Cd2BiSbGa2S8 (C2) | DFT-PBE | formation enthalpy -0.44 eV/atom
C4Nb3Ta (Pm-3m, #221) | DFT-PBE | formation enthalpy -0.63 eV/atom
In3Al3As5Sb (Cm) | PET-MAD-S 1.6 (machine-learned potential) | formation enthalpy -0.43 eV/atom
PdNiGeSi (Pmc21) | DFT (LDA) | formation enthalpy -0.51 eV/atom
NbTa3W4 (Pmmm, #47) | optB88-vdW | formation enthalpy -0.09 eV/atom
Hf4Se10Zr (C2/m, #12) | r²SCAN+D3(BJ) | formation enthalpy -1.57 eV/atom
YCl3 (P63/m) | DFT-PBE | formation enthalpy -2.31 eV/atom; vs observed: YCl3 (C2/m): formation enthalpy = -1000 kJ/mol, or -2.5911 eV/atom (single crystal, 298 K)
C3NTa2V2 (Fmm2, #42) | MACE-MPA-0 (machine-learned potential) | formation enthalpy -0.40 eV/atom
Tl2Ga2Te3Se (Fmm2) | SevenNet-l3i5 (machine-learned potential) | formation enthalpy -0.43 eV/atom
W3Ta3B2P2 (Amm2) | TPSS (remark: doubtful: it includes the strain energy of another functional's geometry) | formation enthalpy -0.41 eV/atom
AlGaP2 (Pmc21, #26) | DFT-r2SCAN | formation enthalpy -0.63 eV/atom
Janus PtSSe | PET-OMat-S (machine-learned potential) (remark: doubtful: it includes the strain energy of another functional's geometry) | formation enthalpy -0.34 eV/atom